- Lu₂BeO₄ (Pnma), ion: Sb3+: r2SCAN with spin-orbit coupling, ΔSCF scaled to measurement Sb³⁺ A-band absorption energy 3.72 eV, Sb³⁺ emission band position 2.02 eV
- CaLu₂O₄ (Fd3̄m), ion: Sb3+: r2SCAN with spin-orbit coupling, ΔSCF scaled to measurement Sb³⁺ A-band absorption energy 3.6 eV, Sb³⁺ emission band position 1.38 eV
- K3LuI6 (R-3), ion: Sb3+: r2SCAN with spin-orbit coupling, ΔSCF scaled to measurement Sb³⁺ A-band absorption energy 2.9 eV